Simulation summary

[r2SCAN+rVV10] BeCN2 [I-4m2, No. 119]: mean electron mass = 0.74 m_e
[r2SCAN] La3CuSnS7 [P6_3, No. 173], arsenic-for-sulfur substitution (site 3 of 3), substituted fraction x = 1/28: lattice constant a = 10.35 Å, lattice constant c = 6.148 Å, mean distance from the doped site to its nearest neighbour = 2.316 Å, change in volume per atom = 0.534 %
[HSE06] NaMg2AlS4 [I-42m]: energy of formation = -1.45 eV/atom
[GAM] InAlAsSb [P3m1, No. 156]: volume = 30.9 Å³/atom
[r2SCAN] Ca2HfZrSb4 [P2/m], neutral Hf-on-Zr antisite, 32-atom cell: mean outward shift of the defect site's first shell of neighbours = -0.020 Å, largest shift of a host atom = 0.021 Å
[HSE12s] LiSr4Fe3O12 [Im-3m, No. 229], neutral oxygen self-interstitial, 40 atoms per supercell (remark: doubtful): net spin moment of the cell = 21.24 μB
[MN12-SX] Mg3Cd3Se2Te4 [P3m1, No. 156], zinc-for-magnesium substitution (site 2 of 3), substituted fraction x = 1/9: computed widest gap near the Fermi level = 1.757 eV, computed gap between filled and empty levels = 1.757 eV
[LDA] (11-20)-oriented SrPdNiZn surface [R3m, No. 160], slab thickness = 4.3 Å: density of states within about 0.2 eV of the Fermi level = 0.608 states/eV per atom
[r2SCAN] La2Ru2Zn [C2/m], neutral La-on-Ru antisite, 30-atom cell, from the pure elements: defect formation energy = 1.10 eV
[HSE06] TiRhP [F-43m, No. 216]: lattice constant a = 5.694 Å, density = 6.538 g/cm³, mean distance to the nearest neighbour = 2.466 Å, mean distance from P to its 4 nearest neighbours = 2.466 Å
[vdW-DF2] BaScAsO5 [C2/c, No. 15], neutral scandium vacancy, 32-atom supercell, elemental reference states (remark: doubtful: it includes the strain energy of another functional's geometry): defect formation energy = 12.19 eV
[r2SCAN+rVV10] PdZn7 [Fm-3m, No. 225], neutral zinc vacancy (next to 2 Pd and 10 Zn), 32 atoms per supercell: density of states within about 0.4 eV of the Fermi level = 0.227 states/eV per atom
[r2SCAN] VHg2Ga [P4/mmm]: lattice constant a = 4.083 Å, lattice constant c = 4.243 Å, density = 12.25 g/cm³, mean distance to the nearest neighbour = 2.887 Å, mean distance from Hg to its 12 nearest neighbours = 2.925 Å
[r2SCAN+D3(BJ)] NbPt2Pd6 [C2/m], (001) surface, 11.8 Å film: computed band gap = 0.00 eV
[r2SCAN] TaWS2Se2 [R3m], Te substituting for Se (next to 3 W), 1 in 8 (remark: doubtful: it includes the strain energy of another functional's geometry): substitution energy = 0.81 eV
[r2SCAN] Zn2CuAg [Imma, No. 74]: density = 8.868 g/cm³, mean distance to the nearest neighbour = 2.699 Å, lattice constant a = 5.472 Å, lattice constant b = 5.520 Å, lattice constant c = 7.493 Å, mean distance from Ag to its 12 nearest neighbours = 2.715 Å